{"formula": "wet-etch step in which aqueous H₃PO₄ breaks the Sn-O bond of Sn(OH)₃-OIn(OH)₂(H₂O) (cluster model of an IGZO- or ITO-type oxide of In, Ga, Zn or Sn)", "case": "3 additional explicit water molecules, 1 M etchant, pathway in which the metal first binds the incoming group", "xc": "ωB97M-V/SMD//B3LYP-D4", "remark": "this method missed its lab check; the metal has fewer neighbors than in many solids, so may react far more easily than its film; the metal may hold too few waters; ωB97M-V's barriers on metals are below measured ones; forms with a further bridge, which can be much lower, were left out", "gas-phase electronic part of the Gibbs energy barrier at 25 °C [kJ/mol]": 98.2, "continuum solvation part of the Gibbs energy barrier at 25 °C [kJ/mol]": -38.9, "zero-point part of the Gibbs energy barrier at 25 °C [kJ/mol]": 0.5, "thermal enthalpy part of the Gibbs energy barrier at 25 °C [kJ/mol]": -3.2, "entropic (-TΔS) part of the Gibbs energy barrier at 25 °C [kJ/mol]": 6.3}
{"formula": "Hf(OH)₃-NH₂ + H2O reaction (aq, Hf–N cleavage, cluster model of oxidized Hf nitride surface)", "case": "hydrolysis in pure water, 3 additional explicit water molecules", "xc": "ωB97M-V/SMD//B3LYP-D4", "remark": "this method missed its lab check; the metal has fewer neighbors than in many solids, so may react far more easily than its film; the metal may hold too few waters; ωB97M-V's barriers on metals are below measured ones", "gas-phase electronic part of the Gibbs energy barrier at 25 °C [kJ/mol]": 40.8, "continuum solvation part of the Gibbs energy barrier at 25 °C [kJ/mol]": -0.3, "zero-point part of the Gibbs energy barrier at 25 °C [kJ/mol]": 3.8, "thermal enthalpy part of the Gibbs energy barrier at 25 °C [kJ/mol]": -3.2, "entropic (-TΔS) part of the Gibbs energy barrier at 25 °C [kJ/mol]": 5.3}
{"formula": "the aqueous cleavage of the Si-O bond of SiF3-OSiH3 (a cluster model of SiO2) by water (helped by H2PO4⁻)", "case": "3 further explicit waters, etchant at 1 mol/L, associative path", "xc": "ωB97M-V/SMD//B3LYP-D4", "remark": "this method missed its lab check; another of the molecules may react from a side branch more easily", "gas-phase electronic part of the Gibbs energy barrier at 25 °C [kJ/mol]": 43.3, "continuum solvation part of the Gibbs energy barrier at 25 °C [kJ/mol]": 11.4, "zero-point part of the Gibbs energy barrier at 25 °C [kJ/mol]": -5.1, "thermal enthalpy part of the Gibbs energy barrier at 25 °C [kJ/mol]": 0.7, "entropic (-TΔS) part of the Gibbs energy barrier at 25 °C [kJ/mol]": -2.5}
{"formula": "HfF₃-NH₂ + H2O reaction (aq, Hf–N cleavage, cluster model of oxidized Hf nitride surface)", "case": "hydrolysis in pure water, 3 additional explicit water molecules", "xc": "ωB97M-V/SMD//B3LYP-D4", "remark": "this method missed its lab check; the metal has fewer neighbors than in many solids, so may react far more easily than its film; the metal may hold too few waters; ωB97M-V's barriers on metals are below measured ones", "gas-phase electronic part of the Gibbs energy barrier at 25 °C [kJ/mol]": 65.1, "continuum solvation part of the Gibbs energy barrier at 25 °C [kJ/mol]": -26.5, "zero-point part of the Gibbs energy barrier at 25 °C [kJ/mol]": 0.4, "thermal enthalpy part of the Gibbs energy barrier at 25 °C [kJ/mol]": -2.0, "entropic (-TΔS) part of the Gibbs energy barrier at 25 °C [kJ/mol]": 5.2}